Computed values

compound; case; theory; remark; net Bader charge of the tantalum atom under attack [e]; Bader charge on the leaving O atom [e]; Bader charge of the chlorine from the molecule [e]; partial charge (Bader) on the transferred H [e]
Ta2O5 with an amorphous structure; reaction Ta-O + HCl → Ta-Cl + H-O of one molecule with one Ta-O bond, reacted state of a reactive Ta–O bond of 1.92 Å, one chosen for a low product, attacked Ta bound to 5 O, leaving O bound to 2 Ta, angle 132° to the bond; r2SCAN+rVV10; "a learned potential made the glass; other bonds change too; the molecule splits at another bond first; the attacked bond doesn't fully break"; 2.93; -1.31; -0.62; 0.66